DFT results

* amorphous HfO2 film surface with an areal OH density of 6.7/nm², reaction [C5HF6O2]* + HfCp(NMe2)3 → NMe2* + [C5HF6O2]Hf(C5H5)(NMe2)2* (HfCp(NMe2)3 = (cyclopentadienyl)tris(dimethylamido)hafnium) at a full inhibitor layer of hexafluoroacetylacetone (enol) (bound by Hhfac + OH* → C5HO2F6* + H2O; 2.5 per nm²), at a gas pressure of 10 Pa, in a 1.19 nm² simulation cell: transition-state theory on r2SCAN+rVV10 (remark: not checked against measurements; from a constrained structure, not a true saddle; one patch of a glass that a learned potential made; the final products' energy is unknown; with estimated vibrations) log10 of the net turnover frequency in s⁻¹ at 150 °C, neglecting competing reactions -46.5, log10 of the net turnover frequency in s⁻¹ at 250 °C, neglecting competing reactions -39.0, log10 of the net turnover frequency in s⁻¹ at 350 °C, neglecting competing reactions -33.9
* bare Ru(0001) surface, reaction Hf(NMe2)4 → C8H23HfN4* + H* (by C-H scission; Hf(NMe2)4 = tetrakis(dimethylamido)hafnium) at a full inhibitor layer of benzotriazole (bound by benzotriazole → C6H5N3*; 1.9 per nm²), less one molecule per cell,, at a gas pressure of 10 Pa, in a 1.57 nm² simulation cell: transition-state theory on rev-vdW-DF2//r2SCAN+rVV10 (remark: not checked against measurements; with estimated vibrations) log10 of the net turnover frequency in s⁻¹ at 150 °C, neglecting competing reactions 4.1, log10 of the net turnover frequency in s⁻¹ at 250 °C, neglecting competing reactions 4.1, log10 of the net turnover frequency in s⁻¹ at 350 °C, neglecting competing reactions 4.0
* amorphous TiO2 film surface with an areal OH density of 4.1/nm², reaction O-H* + Ti(NMe2)4 → O-Ti(NMe2)3* + HNMe2 (Ti(NMe2)4 = tetrakis(dimethylamido)titanium) at a full inhibitor layer of (dimethylamino)trimethylsilane (bound by SiMe3(NMe2) + H* → SiC3H9* + C2H7N; 3.4 per nm²), less one molecule per cell,, at a gas pressure of 10 Pa, in a 1.46 nm² simulation cell: transition-state theory on r2SCAN+rVV10 (remark: not checked against measurements; one patch of a glass that a learned potential made; with estimated vibrations) log10 of the net turnover frequency in s⁻¹ at 150 °C, neglecting competing reactions 4.2, log10 of the net turnover frequency in s⁻¹ at 250 °C, neglecting competing reactions 3.9, log10 of the net turnover frequency in s⁻¹ at 350 °C, neglecting competing reactions 2.8
* methylated amorphous SiO2 (a model of SiOCH), with 2.8 Si-CH3 and 1.4 OH per nm², carrying the product of C-H* + RuO4 → C-(RuO4·H)*, reaction RuO2(OH)(μ-O)* + H2 → RuHO(OH)2(μ-O)*, at a gas pressure of 10 Pa, in a 1.45 nm² simulation cell: transition-state theory on rev-vdW-DF2//r2SCAN+rVV10 (remark: not checked against measurements; one patch of a glass that a learned potential made; the product can fall back, so it assumes a further step that takes 1 s; the slab may have a lower form) log10 of the net turnover frequency in s⁻¹ at 150 °C, neglecting competing reactions -10.9, log10 of the net turnover frequency in s⁻¹ at 250 °C, neglecting competing reactions -8.3, log10 of the net turnover frequency in s⁻¹ at 350 °C, neglecting competing reactions -7.0, log10 of the net turnover frequency in s⁻¹ at 450 °C, neglecting competing reactions -7.3
* bare Cu(111), reaction [C2H3O2]* + HfI4 → I* + [C2H3O2]HfI3* at a full inhibitor layer of acetic acid (bound by AcOH → C2H3O2* + ½ H2; 6.7 per nm²), 1.48 nm² cell, gas at 10 Pa: transition-state theory on r2SCAN+rVV10 (remark: not checked against measurements; a product has no bond to the surface, and might desorb; the product can fall back, so it assumes a further step that takes 1 s; the top may be a constrained point on the way into the layer; with estimated vibrations) log10 of the net turnover frequency in s⁻¹ at 150 °C, neglecting competing reactions 1.0, log10 of the net turnover frequency in s⁻¹ at 250 °C, neglecting competing reactions 0.8, log10 of the net turnover frequency in s⁻¹ at 350 °C, neglecting competing reactions -0.2
* β-Si3N4(0001) with 6.0 OH and 6.0 NH per nm², carrying the product of Ru(dmbd)(CO)3 → Ru(dmbd)(CO)2* + CO, reaction Ru(dmbd)(CO)2* + H2 → Ru(dmbd)(CO)2(H2) (which leaves the surface), 1.50 nm² cell, gas at 10 Pa: transition-state theory on ωB97M-V//r2SCAN+rVV10 (remark: not checked against measurements; the saddle may be that of another motion; the slab has a lower form) log10 of the net turnover frequency in s⁻¹ at 150 °C, neglecting competing reactions -0.8, log10 of the net turnover frequency in s⁻¹ at 250 °C, neglecting competing reactions 0.3, log10 of the net turnover frequency in s⁻¹ at 350 °C, neglecting competing reactions 1.0, log10 of the net turnover frequency in s⁻¹ at 450 °C, neglecting competing reactions 1.5
* bare Mo(110) surface, reaction MoCl5 → MoCl4* + Cl* at a full inhibitor layer of 1,2,4-triazole (bound by triazole → C2H3N3*; 2.6 per nm²), at a gas pressure of 10 Pa, in a 1.54 nm² simulation cell: transition-state theory on rev-vdW-DF2//r2SCAN+rVV10 (remark: not checked against measurements; an upper limit; with estimated vibrations) log10 of the net turnover frequency in s⁻¹ at 250 °C, neglecting competing reactions 4.1, log10 of the net turnover frequency in s⁻¹ at 400 °C, neglecting competing reactions 4.1, log10 of the net turnover frequency in s⁻¹ at 550 °C, neglecting competing reactions 4.0
* Cl-terminated Si(100)-(2×1), one Cl per surface dimer atom, reaction Cl* + aniline → NHPh* + HCl, at a gas pressure of 10 Pa, in a 1.18 nm² simulation cell: transition-state theory on optB88-vdW//r2SCAN+rVV10 (remark: r2SCAN+rVV10 missed its lab check on sticking probabilities; the saddle may be that of another motion) log10 of the net turnover frequency in s⁻¹ at 150 °C, neglecting competing reactions -5.1, log10 of the net turnover frequency in s⁻¹ at 250 °C, neglecting competing reactions -4.4, log10 of the net turnover frequency in s⁻¹ at 350 °C, neglecting competing reactions -3.8, log10 of the net turnover frequency in s⁻¹ at 450 °C, neglecting competing reactions -3.4
* bare W(110) surface, reaction Mo(MeCp)(CO)2(NO) → O* + C8H7MoNO2* (Mo(MeCp)(CO)2(NO) = dicarbonyl(methylcyclopentadienyl)(nitrosyl)molybdenum) at a full inhibitor layer of acetic acid (bound by AcOH → C2H3O2* + ½ H2; 7.4 per nm²), at a gas pressure of 10 Pa, in a 1.48 nm² simulation cell: transition-state theory on optB88-vdW//r2SCAN+rVV10 (remark: not checked against measurements; from a constrained structure, not a true saddle; the final products' energy is unknown; the inhibitors move aside, over an unknown barrier; with estimated vibrations) log10 of the net turnover frequency in s⁻¹ at 150 °C, neglecting competing reactions -46.5, log10 of the net turnover frequency in s⁻¹ at 250 °C, neglecting competing reactions -38.6, log10 of the net turnover frequency in s⁻¹ at 350 °C, neglecting competing reactions -33.2
* amorphous Al2O3 film surface with an areal OH density of 7.2/nm², reaction O-H* + MoO2Cl2 → O-MoO2Cl* + HCl at a full inhibitor layer of hexafluoroacetylacetone (enol) (bound by Hhfac + OH* → C5HO2F6* + H2O; 2.7 per nm²), at a gas pressure of 10 Pa, in a 1.11 nm² simulation cell: transition-state theory on rev-vdW-DF2//r2SCAN+rVV10 (remark: not checked against measurements; one patch of a glass that a learned potential made; the slab has a lower form; with estimated vibrations) log10 of the net turnover frequency in s⁻¹ at 250 °C, neglecting competing reactions -12.4, log10 of the net turnover frequency in s⁻¹ at 400 °C, neglecting competing reactions -9.9, log10 of the net turnover frequency in s⁻¹ at 550 °C, neglecting competing reactions -8.2
* bare TiN(100) slab, reaction [C6H6N]* + MoO2Cl2 → Cl* + [C6H6N]MoO2Cl at a full inhibitor layer of aniline (bound by aniline → C6H6N* + ½ H2; 4.5 per nm²), at a gas pressure of 10 Pa, in a 1.78 nm² simulation cell: transition-state theory on optB88-vdW//r2SCAN+rVV10 (remark: not checked against measurements; from a constrained structure, not a true saddle; in the adsorbed product the ligand only bridges to the surface; its electronic state is in doubt; the top may be a constrained point on the way into the layer; with estimated vibrations) log10 of the net turnover frequency in s⁻¹ at 250 °C, neglecting competing reactions -12.5, log10 of the net turnover frequency in s⁻¹ at 400 °C, neglecting competing reactions -9.8, log10 of the net turnover frequency in s⁻¹ at 550 °C, neglecting competing reactions -8.1